InGa6As7 (R3) by HISS => electron effective mass 0.06 electron masses
C8H8N2O2 (C2/c), at 4.5 GPa by rVV10 => electron effective mass 1.43 electron masses